First-principles data

Calculations on the (10-10) surface of TiHfSi (P-62m) (film thickness 18.0 Å) with rev-vdW-DF2 (remark: doubtful: it includes the strain energy of another functional's geometry) yield a surface energy σ of 2.65 J/m^2. Calculations on the (11-20) surface of AlFeCu2O4 (P-3m1) (film thickness 4.2 Å) with r2SCAN meta-GGA (remark: doubtful: the cell's symmetry or starting geometry may have kept it from a lower structure) yield a surface energy σ of 1.30 J/m^2. With PET-OMAD-S (machine-learned potential), we obtain for the (110) surface of VNb5 (C2/m) (film thickness 12.2 Å) a surface energy σ of 2.41 J/m^2. Calculations on the (100) surface of Ti2HfSiO8 (Cmm2) (film thickness 9.6 Å) with rMS-RPBEl (remark: doubtful: it includes the strain energy of another functional's geometry) yield a surface energy σ of 0.71 J/m^2. With r2SCAN meta-GGA, we obtain for the (100) surface of Au4Pd2Ba (I4/mmm) (film thickness 10.5 Å) a surface energy σ of 0.85 J/m^2. Calculations on the (110) surface of NaRaIrH6 (F-43m) (11.2 Å film) with HSE06 hybrid DFT yield a surface energy σ of 0.34 J/m^2. With DFT (PBEsol), we obtain for the (100) surface of AgW (Cmme) (film thickness 6.3 Å) a surface energy σ of 2.14 J/m^2. Calculations on the (111) surface of Ni6Sc2B (Fm-3m) (film thickness 8.6 Å) with DFT-LDA (remark: doubtful: it includes the strain energy of another functional's geometry) yield a surface energy σ of 2.06 J/m^2. Calculations on the (11-20) surface of Ni2AuSn2 (P3m1) (6.4 Å film) with HSE12+SOC (remark: doubtful: it includes the strain energy of another functional's geometry) yield a surface energy σ of 1.13 J/m^2. Calculations on the (11-20) surface of WC-type ZrSe (P-6m2) (5.3 Å film) with PET-OMat-S (machine-learned potential) yield a surface energy σ of 1.04 J/m^2. Calculations on the (010) surface of Sc6As2S (C2/m) (film thickness 3.7 Å) with BEEF-vdW (remark: doubtful: it includes the strain energy of another functional's geometry) yield a surface energy σ of 1.26 J/m^2. Calculations on the (101) surface of ScY3Mg2 (P4/mmm) (film thickness 3.5 Å) with r2SCAN+SOC (remark: doubtful: it includes the strain energy of another functional's geometry) yield a surface energy σ of 1.18 J/m^2. With r2SCAN+D3(BJ)-ATM, we obtain for the (010) surface of MoIr5 (C2/m) (3.8 Å film) a surface energy σ of 3.47 J/m^2. Calculations on the (110) surface of AgAuHf (P4/mmm) (film thickness 7.5 Å) with vdW-DF (remark: doubtful: it includes the strain energy of another functional's geometry) yield a surface energy σ of 1.28 J/m^2. Calculations on the (101) surface of AgLaF4 (P4/mmm) (film thickness 9.9 Å) with r2SCAN+D3(BJ) yield a surface energy σ of 0.54 J/m^2. With SOGGA, we obtain for the (010) surface of Sn4NiLa2 (Amm2) (film thickness 11.3 Å) (remark: doubtful: it includes the strain energy of another functional's geometry) a surface energy σ of 1.26 J/m^2. With r2SCAN+rVV10, we obtain for the (110) surface of CaY2Se4 (Imma) (5.8 Å film) a surface energy σ of 0.54 J/m^2. Calculations on the (100) surface of PtIr5 (Cmmm) (film thickness 7.7 Å) with MACE-MPA-0 (machine-learned potential) yield a surface energy σ of 2.64 J/m^2. Calculations on the (001) surface of NaMoF6 (Fm-3m) (4.2 Å film) with DFT (PBEsol) yield a surface energy σ of 0.08 J/m^2. With PET-OMat-S (machine-learned potential), we obtain for the (110) surface of MgTaNi2 (P4/mmm) (6.5 Å film) a surface energy σ of 1.63 J/m^2. With HSE06 hybrid DFT, we obtain for the (110) surface of Zr5Ti4Ir4 (I4/m) (7.5 Å film) (remark: doubtful: it includes the strain energy of another functional's geometry) a surface energy σ of 2.32 J/m^2. With r2SCAN meta-GGA, we obtain for the (100) surface of ordered Cs0.2Rb0.8I (Immm) (film thickness 7.8 Å) a surface energy σ of 0.19 J/m^2. Calculations on the (001) surface of NiCaSi2 (Cmcm) (film thickness 7.8 Å) with DFT (PBEsol) yield a surface energy σ of 1.39 J/m^2. With SCAN, we obtain for the (11-20) surface of GaBAs2 (P3m1) (film thickness 3.7 Å) (remark: doubtful: it includes the strain energy of another functional's geometry) a surface energy σ of 0.41 J/m^2.